crystal; space group; case; theory; result
orthorhombic ScSb3S6; #36; -; r2SCAN+rVV10; "density 4.22 g/cm³; energy above competing phases 7 meV/atom; cohesive energy 3.89 eV/atom"
tetragonal CdTe; #136; (301)-oriented surface; r2SCAN+rVV10; surface energy 0.30 J/m²
monoclinic Ti2MoCr; #12; -; DFT (r2SCAN); "largest atomic moment 2.66 μB; magnetisation 0.00 T; size of the spin polarisation at Fermi level 0.00 %; lead of parallel spins over the best other order -249 meV per magnetic atom"
monoclinic BaRh2Ge2As4; #14; -; DFT (r2SCAN); theoretical band gap 0.00 eV
orthorhombic MnCoAl; #63; (001)-oriented surface; DFT (r2SCAN); work function 4.48 eV
orthorhombic RbTlI2Br2; #62; -; hybrid DFT (HSE06); theoretical band gap 2.58 eV
Ba2Mg3O5; Immm; -; DFT (r2SCAN); volume 13.9 Å³ per atom
monoclinic Ti5SnTe3; #8; -; DFT-PBEsol; theoretical band gap 0.00 eV